IrPtO4 [P-42_1m], (100) face, 9.1-Å-thick slab; PBE; mean density of states in a window of roughly ±0.2 eV centred on EF 0.609 states/eV per atom
ordered FeS0.5Se0.5 [P4mm], two-dimensional (2D) nanosheet, 3-layer slab; LDA (remark: doubtful); mean density of states in a window of roughly ±0.2 eV centred on EF 0.622 states/eV per atom
WMoC2 [P-3m1], (10-10) surface, 7.6 Å film; PBEsol; mean density of states in a window of roughly ±0.2 eV centred on EF 0.401 states/eV per atom
PbZnO2 [P4mm], sheet, 1 layer; LDA (remark: doubtful); IP 4.39 eV
PbSO3 [P21/m], (010) surface, 10.6 Å film; PBE (remark: doubtful: it includes the strain energy of another functional's geometry); surface energy per unit area 0.27 J m⁻²
zinc-blende CdSe [F-43m], (110) surface, 6.6 Å film; PBE; electron affinity χ 4.21 eV; vs observed: CdSe (P63mc): electron affinity = 4.95 eV (approximate value)
Cd2Al4Se7S [R3m]; PET-MAD-S 1.6 (machine-learned potential); modulus of rigidity (Hill average) 28.77 GPa; E_Hill 76.39 GPa; highest Gamma-point phonon wavenumber of the calculated cell 384.1 cm-1; mixing energy relative to CdAl2S4 and CdAl2Se4 in the I41/amd structure 5.962 meV/atom; Poisson's ratio (Voigt–Reuss–Hill average) 0.328; longitudinal sound velocity vl (polycrystalline) 4.807 km/s
CoFe [Imma], (010) face, 4.0-Å-thick slab; PET-OMat-S (machine-learned potential); surface energy per unit area 2.31 J m⁻²